Computed values

According to a mean-field microkinetic model on r2SCAN+rVV10//rev-vdW-DF2 (worse than guessing on published processes), thermal ALD of NiSi on Ni/Si-terminated NiSi(010) (axes b < a < c) from Ni(tmeda)Cl2, then SiH4, then H2 (doses: 10 Pa for 2 s then 100 Pa for 10 s then 100 Pa for 10 s, with 5 s purges, tmeda: tetramethylethylenediamine) (remark: this model missed its lab check; growth from the precursor alone may be false; the model has no sink for the precursor's carbon, so any that stays limits growth; some by-products' volatility is assumed; the precursor may be bound too weakly, as this method favours another spin; saturation is unsure, as dense layers rebuild the surface; a dose's limit may be the assumed depth at some temperatures) has a minimum ALD-window substrate temperature (50–400 °C scanned) of 50 °C.

At the level of a mean-field microkinetic model on rev-vdW-DF2 (worse than guessing on published processes), thermal ALD of Rh on Rh(100) from alternating pulses of (η5-C5H5)Rh(CO)2 and O2 (doses: 10 Pa for 2 s then 100 Pa for 10 s, with 5 s purges) (remark: this model missed its lab check; the precursor already loosens a ligand as it lands; the model has no sink for the precursor's carbon, so any that stays limits growth; saturation is unsure, as dense layers rebuild the surface; the precursor may go on decomposing, so the real window may end far lower; the film may be impure) shows a minimum ALD-window substrate temperature (50–400 °C scanned) of 175 °C.

At the level of a mean-field microkinetic model on rev-vdW-DF2 (worse than guessing on published processes), [CuCl]3 + O2 + NH3 thermal ALD of Cu on an Cu(111) substrate, reactants dosed in the order listed (doses: 10 Pa for 2 s then 100 Pa for 10 s then 100 Pa for 10 s, with 5 s purges) (remark: this model missed its lab check; growth may be false or begin too cold, as the functionals may put it too far downhill; saturation is unsure, as dense layers rebuild the surface; the film may be impure; by-products leave only because the model's crowding weakens their binding) shows a minimum ALD-window substrate temperature (50–400 °C scanned) of 275 °C and an ALD window upper limit (scan range 50–400 °C) of 400 °C.

At the level of a mean-field microkinetic model on rev-vdW-DF2 (worse than guessing on published processes), the thermal ALD cycle CoCl2 → purge → SiH4 → purge for CoSi2 on the Co/Si-terminated (110) surface of CoSi2 (doses: 10 Pa for 2 s then 100 Pa for 10 s, with 5 s purges) (remark: this model missed its lab check; growth may be false or begin too cold, as the functionals may put it too far downhill; growth from the precursor alone may be false; the precursor would condense; the film may be impure; a dose's limit may be the assumed depth at some temperatures; near this end, growth may be false, as a reactant would probably just condense) shows a minimum ALD-window substrate temperature (50–400 °C scanned) of 50 °C and an ALD window upper limit (scan range 50–400 °C) of 175 °C.

At the level of a mean-field microkinetic model on r2SCAN+rVV10//rev-vdW-DF2 (worse than guessing on published processes), thermal (plasma-free) ALD of Ir on Ir(100), Ir(acac)(CO)2 + H2 chemistry (doses: 10 Pa for 2 s then 100 Pa for 10 s, with 5 s purges, acac: acetylacetonate) (remark: this model missed its lab check; the model has no sink for the precursor's carbon, so any that stays limits growth) shows a minimum ALD-window substrate temperature (50–400 °C scanned) of 175 °C.